Q: What does HSE06-D3(BJ)//r²SCAN+rVV10 give for the reaction H(g) + SiH2Cl* → SiH2* + HCl(g) (abstraction by a radical) at a surface C atom at a step's edge on otherwise H-terminated 4H-SiC(0001) with bilayer steps (co-adsorbed H on an adjacent C, slab supercell with 2.62 nm² surface area per side) (remark: not checked against measurements; other bonds change too)?
A: The reaction energy with both reactants and products at infinite separation is -0.08 eV.

Task: estimate the RPBE//r²SCAN+rVV10 result for the reaction Cu* + 2 HCl(g) + pyridine(g) → CuCl2(py)(g) + H2(g) (py = pyridine) at the added Cu atom (originally bonded to 3 Cu) on Cu(111) with one atom added on the surface (lateral cell area of 1.37 nm²) (remark: not checked against measurements).
Answer: overall ΔE per removed atom -0.61 eV

Q: What does r²SCAN+rVV10//rev-vdW-DF2 give for Al/Rh-terminated RhAl(110) with adsorbed Al(CH3)3F (remark: the same calculation in rev-vdW-DF2 missed its lab check; some starts fell apart, so it may be short-lived)?
A: The formation energy (reference phases: Al(s), CH4(g), HF(g), H2(g)) is -0.53 eV.

Q: What does r²SCAN+rVV10 give for a short-circuited metal-insulator-metal stack (metal: Al(111), insulator: wurtzite Al0.67Sc0.33N(0001)) (8 cation planes thick, ordered alloy with zigzag chains of the rarer cation, fcc Al strained to fit the film, abrupt single-domain model, with 1/3 F added for each outermost cation at its top interface, polarized away from the top interface) (remark: not checked against measurements)?
A: The average out-of-plane polar cation–anion displacement in the bulk is 0.50 Å.

Task: estimate the r²SCAN result for an O atom (neighbours Zn at 1.89 Å (which has 4 O), Zn at 1.91 Å (5 O), In at 2.10 Å (6 O); 3.59 Å from the defect) at an O vacancy holding one H (charge -1; as H on metal; the missing O was bonded to 3 In and 1 Zn; nearest metals In at 1.7 Å, In at 2.1 Å, In at 2.5 Å, In at 2.7 Å and Zn at 3.7 Å) in amorphous In-Ga-Zn oxide (In:Ga:Zn = 3:1:2) (remark: not checked against measurements; a learned potential made the glass; it may ionize in a larger cell; metals trap two of the electrons, and in HSE06 such forms are almost never as stable as charge +1; without the cell's charged background, about 0.2 eV higher per unit of positive charge; with the core hole its sign may differ).
Answer: initial-state ΔBE(O 1s) vs. the O mean in the defect-free film -0.74 eV and initial-state contribution to the O 1s binding energy shift, referenced to the same atom with no defect present -0.30 eV

Task: estimate the B2GP-PLYP-D3(BJ)//ωB97X-D3(BJ) result for bond scission in a free W(CO)(N2) molecule to form W(N2) and CO (remark: not checked against measurements; includes a large, rough spin-orbit shift; a ground state's spin is unsure).
Answer: D_0 1.38 eV

Q: What does B3LYP-D4/C-PCM give for the aqueous cleavage of the Ge-O bond of GeF3-OGe(OH)3 (a cluster model of GeO2) by HF2⁻ (3 further explicit waters, etchant at 1 mol/L, associative path) (remark: this method missed its lab check)?
A: The Gibbs energy change at 25 °C on going from the structure at the foot of the ωB97M-V barrier to the one at its top is 50.0 kJ mol⁻¹.

Q: What does r²SCAN ΔSCF on r²SCAN+rVV10 geometries give for an N atom (in C6H23HfN6Ti; bonded to 2 H and Hf; accepting an H bond from N) of the adsorbed product of the step Hf-N-H* + Ti(NMe2)4 → Hf-N-Ti(NMe2)3* + HNMe2 (earlier: HfCl4 binds at N-H and loses Cl as HCl, then NH3 replaces the grafted group's Cl with NH2, releasing HCl (three times)) on (0001)-oriented β-Si3N4 with surface concentrations of 6.0 × 10¹⁴ NH2/cm² and 6.0 × 10¹⁴ NH/cm² (surface coverage 0.67 nm⁻²) (remark: not checked against measurements; the product may have lower forms)?
A: The N 1s BE shift from N with 3 bonded H neighbors in NH3 vapor is -4.67 eV, the N 1s initial-state shift vs. N bound to 3 H in NH3(g) is -1.92 eV and the core-hole screening part of the N 1s CLS relative to N coordinated to 3 H in an isolated NH3 molecule is -2.75 eV.